First-principles data

We ran HSE06 on r2SCAN geometries on 4H-SiC (P63mc) with a substitutional Pb concentration of 3.0×10²¹/cm³ (6.25% of Si lattice sites) (periodic array of neutral dopants, site beside 4 C (hexagonal), at the undoped r2SCAN lattice, site symmetry 3m, no spin-orbit coupling) (remark: not checked against measurements) and found that its theoretical band gap of the undoped host is 3.137 eV.

We ran HSE06 on r2SCAN geometries on Zn2SnO4 (P4122) with Mo on 25% of the Sn sites (3.1×10²¹ cm⁻³) (periodic array of neutral dopants, at the undoped r2SCAN lattice, no spin-orbit coupling) (remark: not checked against measurements) and found that its theoretical band gap of the undoped host is 3.228 eV.

We ran LAK on r2SCAN geometries on GaSb (F-43m) with O on 1.56% of the Sb sites (2.7×10²⁰ cm⁻³) (periodic array of neutral dopants, at the undoped r2SCAN+rVV10 lattice, site symmetry 3m, no spin-orbit coupling) (remark: not checked against measurements) and found that its theoretical band gap of the undoped host is 0.761 eV.

We ran HSE06 on r2SCAN geometries on N-site-doped AlN (P63mc, [Se]/([Se]+[N]) = 2.78%, N_Se = 1.3×10²¹ cm⁻³) (periodic array of neutral dopants, at the undoped r2SCAN lattice, site symmetry m, no spin-orbit coupling) (remark: not checked against measurements) and found that its theoretical band gap of the undoped host is 5.582 eV.

We ran r²SCAN on Ti-doped rutile GeO$_2$ (P42/mnm) with 6.25% of the Ge sites substituted (2.2×10²¹ cm⁻³) (periodic array of neutral dopants, at the undoped r2SCAN lattice, no spin-orbit coupling) (remark: not checked against measurements) and found that its theoretical band gap of the undoped host is 2.453 eV.

When monoclinic β-Ga$_2$O$_3$ (C2/m) with 8.33% of the Ga atoms replaced by Re (3.2×10²¹ cm⁻³) (periodic array of neutral dopants, site beside 6 O, at the undoped r2SCAN lattice, no spin-orbit coupling) is calculated with TASK on r2SCAN geometries (remark: not checked against measurements), the theoretical band gap of the undoped host is 4.060 eV.

When 4H-SiC (P63mc) with a substitutional Mg concentration of 3.0×10²¹/cm³ (6.25% of Si lattice sites) (periodic array of neutral dopants, site beside 4 C (quasi-cubic), at the undoped r2SCAN lattice, site symmetry 3m, no spin-orbit coupling) is calculated with HSE06 on r2SCAN geometries (remark: not checked against measurements), the theoretical band gap of the undoped host is 3.137 eV.